- Ag8Zn2In (No. 12): r2SCAN net magnetization 0.00 μB/atom
- Pt3Ge (No. 12), (110) facet: r2SCAN WF 5.38 eV
- Sc6Ni2Ge (P-62m): r2SCAN (remark: the magnetic order is undecided) largest site-resolved magnetic moment 0.11 μB, volume magnetization μ_0M 0.08 T, magnitude of the spin polarization at the Fermi level 3 %, energy gain of the FM state over the most stable alternative spin configuration 3 meV per magnetic atom
- Ag3SnTe3 (No. 148): r2SCAN+rVV10 formation enthalpy -0.11 eV atom⁻¹
- Sc2SeS2 (No. 70): the study of doping limits (r2SCAN+rVV10, against HSE06's band edges) p-type doping limit above the VBM 0.33 eV, E_C − E_F at the n-type doping limit -0.62 eV
- KInTe2 (No. 140): DD-r2SCANH with spin-orbit coupling theoretical band-gap energy 1.91 eV
- Ti2Sn3O10 (Cmm2): HSE06 with spin-orbit coupling where it matters, over all directions effective mass of electrons 1.66 m0
- hematite (ferric oxide), O self-interstitial: r2SCAN+U E_b of one added O atom -2.17 eV, ΔV on adding one O atom 6.4 Å^3, change in total cell magnetisation on addition of one oxygen atom 0.00 μB, magnitude of the relaxation volume of a single O interstitial 6.37 Å^3
- rocksalt cerium nitride: r2SCAN crystallographic density D_x 7.81 g cm⁻³, crystal binding energy relative to isolated atoms 6.08 eV atom⁻¹, density of states at the Fermi level 0.884 per eV per atom [observed: density 8.09 g/cm³ (X-ray density), cohesive energy 293 kcal/mol (six-coordinate structure)]
- La2GaTe (No. 63): r2SCAN shear modulus 30 GPa, modulus of elasticity 76 GPa
- BaSr2O3 (No. 164), S interstitial: the study of a defect (r2SCAN, against HSE06's band edges) mid-gap defect formation energy in the most favourable chemical-potential limit 3.80 eV, ΔE_f of the interstitial (E_F at mid-gap, μ of the pure element) 2.00 eV
- BaCoSi2 (No. 63): r2SCAN formation enthalpy -0.21 eV atom⁻¹
- CrRu3 (No. 194), (20-21) facet: r2SCAN specific surface energy 2.79 J m-2
- MgCl6 (No. 2): r2SCAN+rVV10 compression modulus 18 GPa
- Ca4Ta6O19 (No. 197): r2SCAN shear modulus 33 GPa, modulus of elasticity 90 GPa
- Ti13Pb3 (No. 25): r2SCAN V/N 18.5 A^3/atom
- TaNb8Mo7O32 (No. 69): r2SCAN+U (remark: the magnetic order is undecided) net magnetization 0.06 μB/atom
- BiNiO3 (P21/c): r2SCAN formation enthalpy -1.14 eV atom⁻¹
- Sc3BO6 (No. 36): r2SCAN+rVV10 compression modulus 184 GPa
- Cd3Bi4Sb2 (No. 2), (101) facet: r2SCAN+rVV10 specific surface energy 0.50 J m-2
- calcite-type gallium borate: r2SCAN+rVV10 average sound velocity v_m 5.38 km s⁻¹, fastest elastic wave speed in any crystal direction 9.69 km s⁻¹, minimum acoustic velocity v_min over all propagation directions 4.25 km s⁻¹, polycrystalline acoustic impedance 43.7 MRayl, minimum lattice thermal conductivity at 300 K (Cahill model) 1.68 W m⁻¹ K⁻¹
- GdSb2O4I (P21/c): HSE06 theoretical band-gap energy 2.97 eV
- Sr2MgZr3O9 (P4/mmm): r2SCAN+rVV10 net magnetization 0.00 μB/atom
- Cu2CdSiTe2S2 (No. 5): HSE06 V/N 23.5 A^3/atom
- CuIn3P2Te2 (No. 115): the study of doping limits (r2SCAN+rVV10, against HSE06's band edges) E_C − E_F at the n-type doping limit 0.10 eV, p-type doping limit above the VBM 0.06 eV, lesser of the p-type doping limit above E_V and the n-type doping limit below E_C 0.06 eV
- Fe3Ni8 (No. 12): r2SCAN (remark: 69% if the elements aren't told apart) largest {hkl} Wulff area fraction 35 %
- Mg5HfPt6 (No. 65): r2SCAN crystallographic density D_x 12.74 g cm⁻³, E_hull (compound itself excluded from the hull) 1 meV per atom, crystal binding energy relative to isolated atoms 5.05 eV atom⁻¹, density of states at the Fermi level 0.23 per eV per atom
- Ba3Cd2In3 (No. 63): r2SCAN+rVV10 shear modulus 15 GPa, modulus of elasticity 40 GPa
- dolomite-type MgSn(BO3)2: r2SCAN energy of the self-trapped electron level below the conduction band edge 2.20 eV, electron self-trapping energy 0.65 eV, E_ST (electron localised on a metal or metalloid) 0.65 eV
- Ti2Ga (P63/mmc), (21-30) surface: r2SCAN specific surface energy 2.10 J m-2
- Co2Ga2Ge (No. 164): r2SCAN, with faces that a learned potential relaxed and DFT didn't formation energy of a 5 nm nanoparticle from MLIP-relaxed slabs (no DFT relaxation) 0.030 eV atom⁻¹
- TiZn2Ga (No. 123): r2SCAN formation enthalpy -0.37 eV atom⁻¹